Compound	Symmetry	Method	Volumetric mass density [g/cm³]	Signed distance to the hull of all other phases (positive above) [meV/atom]	Cohesive energy (E_coh) [eV/atom]
KRuO₃	R3̄m, rhombohedral	r2SCAN meta-GGA	4.59	27	4.54